First-principles data

compound  space group  functional  remark  magnetization M [Bohr magnetons per atom]
monoclinic RbUO3Br  P21/m  r²SCAN+rVV10  -  0.00
hexagonal Sc5Sb3S  P63/mcm  r²SCAN+rVV10  -  0.00
TaAl7  Fm-3m  r²SCAN  -  0.00
orthorhombic Nb4GaC2  Cmcm  GGA-PBEsol  -  0.00
orthorhombic Ti4SnN2  Cmcm  r²SCAN  -  0.00
rhombohedral HfSnO3  R-3  r²SCAN+rVV10  -  0.00
orthorhombic AuSc16Mo7O48  Fmmm  r²SCAN  the magnetic order is undecided  0.00
orthorhombic Y6AgS4  Cmcm  r²SCAN  -  0.00
Mo  Pm-3n  r²SCAN+rVV10  -  0.00
monoclinic Ba3Ga2O6  P21/c  r²SCAN  -  0.00
cubic Tb16FeP15  Im-3m  r²SCAN  4f moments left out; the magnetic order is undecided  0.09
Cs3Sr2Cl7  I4/mmm  r²SCAN  -  0.00
Gd2MgO4  Pnma  r²SCAN  -  0.00
monoclinic YMoN3  C2/c  r²SCAN+rVV10  -  0.00
orthorhombic Ni5Rh3  Cmmm  r²SCAN  -  0.88
orthorhombic gallium(II) selenide  Pnnm  r²SCAN  -  0.00
Fe3Ni  P4/mmm  r²SCAN  -  2.32
orthorhombic La3Pd3Al  Cmcm  r²SCAN  -  0.00
MgCd4S5  I-4  r²SCAN+rVV10  -  0.00
orthorhombic Ce3As2S  Immm  r²SCAN  the magnetic order is undecided  0.00
Bi16Ge16TcTe47  P1  r²SCAN+rVV10  the magnetic order is undecided  0.04
orthorhombic TaNb2Au  Ama2  r²SCAN  the magnetic order is undecided  0.15
SrCaAl2Si2N6  P1  HSE  -  0.00
VRu3  P63/mmc  r²SCAN  -  0.08